Calculations on Ni on Hf's site in monoclinic HfO2 (P21/c) (charge +2, spin 1, about C1 symmetry, nucleus: O with 1 Ni at 1.94 Å and 2 Hf at 2.33 to 2.48 Å, with the most spin) with HSE06 (remark: a lower, rearranged state exists) yield a ¹⁷O principal hyperfine coupling constant (smallest in magnitude) of 31.2 MHz, an intermediate-magnitude principal value of the ¹⁷O hyperfine tensor of 33.7 MHz, a principal component of A(¹⁷O) with the largest absolute value of -160 MHz and a core-polarisation term of the isotropic ¹⁷O HFCC of 61.5 MHz.
With HSE06, we obtain for the Mg–N complex (Mg(Si)–N(O)) in alpha-quartz SiO2 (charge +1, spin 1, about C1 symmetry, nucleus: O with 2 Si at 1.59 to 1.63 Å, 2.79 Å from the atom with the most spin) a ¹⁷O principal hyperfine coupling constant (smallest in magnitude) of -5.63 MHz, an intermediate-magnitude principal value of the ¹⁷O hyperfine tensor of -6.06 MHz, a principal component of A(¹⁷O) with the largest absolute value of -11.9 MHz and a core-polarisation term of the isotropic ¹⁷O HFCC of 1.42 MHz.
With HSE06, we obtain for interstitial Cu in α-Al2O3 (R-3c) (charge 0, spin 1/2, about C1 symmetry, nucleus: O with 4 Al at 1.89 to 2.03 Å and 1 Cu at 2.33 Å, 3.7 Å from the atom with the most spin) (remark: this charge is never the stable one) a ¹⁷O principal hyperfine coupling constant (smallest in magnitude) of -22.3 MHz, an intermediate-magnitude principal value of the ¹⁷O hyperfine tensor of -22.3 MHz, a principal component of A(¹⁷O) with the largest absolute value of -27.1 MHz and a core-polarisation term of the isotropic ¹⁷O HFCC of 0.67 MHz.